Simulation summary

crystal  symmetry  system  theory  remark  result
CaInSn  P6₃/mmc, hexagonal  at 2 GPa  HSE06  -  density of states within about 0.2 eV of the Fermi level 0.251 states/eV per atom
ZrTiV3Pt  R3m  -  r2SCAN+rVV10  -  density of states within about 0.2 eV of the Fermi level 0.808 states/eV per atom
SrFeSn₃  I4mm, tetragonal  -  optB88-vdW  -  density of states within about 0.2 eV of the Fermi level 0.686 states/eV per atom; spin polarisation near the Fermi level -46.43 %; largest spin moment on one atom 1.759 μB
InBiSe₂  C2/c, monoclinic  -  HSE06  -  density of states within about 0.2 eV of the Fermi level 0.156 states/eV per atom
In₅N₂Sb₃  Imm2, orthorhombic  ε_[010] = -1.6%, uniaxial  PBEsol  -  density of states within about 0.2 eV of the Fermi level 0.240 states/eV per atom; energy relative to the unstrained cell 2.069 meV/atom; uniaxial stress, positive in tension -1.560 GPa
La4Ru4AlGa  C2  +1.2% biaxial strain in the (100) plane  r2SCAN+SOC  -  density of states within about 0.2 eV of the Fermi level 0.440 states/eV per atom
Sc₂Au₂Cd₃  C2/m, monoclinic  -  LDA  -  density of states within about 0.2 eV of the Fermi level 0.493 states/eV per atom
Ir₄CoAl₅  P4/mmm, tetragonal  (001) plane strained biaxially by +2.4%  MS2  -  density of states within about 0.2 eV of the Fermi level 0.201 states/eV per atom; spin polarisation near the Fermi level 19.74 %; largest spin moment on one atom 0.830 μB
CaMgNiGa2  P4/mmm  at 3 GPa  r²SCAN  -  density of states within about 0.2 eV of the Fermi level 0.438 states/eV per atom
Ta4Mo2C3  P3m1  -  r²SCAN  -  density of states within about 0.2 eV of the Fermi level 0.331 states/eV per atom
MnFeSe2  P-4m2  -  HSE06+D3(BJ)  -  density of states within about 0.2 eV of the Fermi level 0.234 states/eV per atom; spin polarisation near the Fermi level 85.31 %; largest spin moment on one atom 3.971 μB
TiSnPtSe₆  P3m1, trigonal  -  rev-vdW-DF2  -  density of states within about 0.2 eV of the Fermi level 0.247 states/eV per atom
Bi₂PS  R-3m, rhombohedral  at the lattice parameters of Bi₂AsS  LDA  doubtful  density of states within about 0.2 eV of the Fermi level 0.527 states/eV per atom
FeCoPtAu₅  Pmm2, orthorhombic  -  PBEsol  -  density of states within about 0.2 eV of the Fermi level 0.609 states/eV per atom; spin polarisation near the Fermi level -53.49 %; largest spin moment on one atom 3.017 μB
Y2AsBi  P4/mmm  -  MS1  -  density of states within about 0.2 eV of the Fermi level 0.097 states/eV per atom
alpha-molybdenum diboride  P6/mmm, hexagonal  (11-20) plane strained biaxially by -3%  WC  -  density of states within about 0.2 eV of the Fermi level 0.461 states/eV per atom; mean Fermi velocity 6.795 10⁵ m/s; energy relative to the unstrained cell 33.02 meV/atom; mean in-plane stress, positive in tension -20.69 GPa
CdAsI  P2₁/m, monoclinic  (001) plane strained biaxially by +3%  r2SCAN+D3(BJ)  -  density of states within about 0.2 eV of the Fermi level 0.198 states/eV per atom; energy relative to the unstrained cell 8.086 meV/atom; mean in-plane stress, positive in tension 1.232 GPa
La4PTe3  Cmmm  -  HSE06  -  density of states within about 0.2 eV of the Fermi level 0.427 states/eV per atom
Cd3SnS3Se  P4/mmm  -  WC  -  density of states within about 0.2 eV of the Fermi level 0.162 states/eV per atom
tantalum diselenide  R-3m, rhombohedral  -  rSCAN  -  density of states within about 0.2 eV of the Fermi level 0.533 states/eV per atom; mean Fermi velocity 5.036 10⁵ m/s
LaZnSn₂  P2₁/m, monoclinic  at the lattice parameters of LaZnGe₂  PBEsol  -  density of states within about 0.2 eV of the Fermi level 0.405 states/eV per atom
Ti₃Ru  Fm-3m, cubic  -  PBEsol  -  density of states within about 0.2 eV of the Fermi level 1.535 states/eV per atom; mean Fermi velocity 3.048 10⁵ m/s; spin polarisation near the Fermi level -11.71 %; largest spin moment on one atom 0.742 μB; energy relative to the Immm structure 114.9 meV/atom
Mo₃Ir₂NiSi₃  P3m1, trigonal  at the lattice parameters of Mo₃Co₂NiSi₃  r²SCAN  -  density of states within about 0.2 eV of the Fermi level 0.474 states/eV per atom
CrIr2Zn  P4/mmm  -  SOGGA  -  density of states within about 0.2 eV of the Fermi level 0.670 states/eV per atom; mean Fermi velocity 4.938 10⁵ m/s; shear modulus (Hill average) 141.5 GPa; Young's modulus (Hill average) 363.1 GPa; elastic constant C11 562.2 GPa; elastic constant C12 113.0 GPa
Ba₂CoZnN  P4/mmm, tetragonal  -  SCAN+rVV10  -  density of states within about 0.2 eV of the Fermi level 0.544 states/eV per atom
Pd₃In₂Sn₃  R-3m, rhombohedral  at 20 GPa  optB88-vdW  -  density of states within about 0.2 eV of the Fermi level 0.352 states/eV per atom
Ti₆IrGa₂  P-62m, hexagonal  -  r2SCAN+rVV10  -  density of states within about 0.2 eV of the Fermi level 1.035 states/eV per atom
V₂MoSeTe₅  Cm, monoclinic  -  r2SCAN+rVV10  -  density of states within about 0.2 eV of the Fermi level 0.363 states/eV per atom; spin polarisation near the Fermi level -71.41 %; largest spin moment on one atom 1.211 μB
Y₅Cu₄Ga  P4/mmm, tetragonal  at 2 GPa  PBEsol  -  density of states within about 0.2 eV of the Fermi level 0.595 states/eV per atom
LuFeC2  P4/nmm  -  AM05  doubtful: the result may owe much to the strain of another method's geometry  density of states within about 0.2 eV of the Fermi level 0.585 states/eV per atom; spin polarisation near the Fermi level -33.11 %; largest spin moment on one atom 1.570 μB
RuIrNi3Al5  P4mm  +1% biaxial strain in the (001) plane  SCAN  -  density of states within about 0.2 eV of the Fermi level 0.394 states/eV per atom
Mo₂Ni  I4/mcm, tetragonal  -  r²SCAN  -  density of states within about 0.2 eV of the Fermi level 0.992 states/eV per atom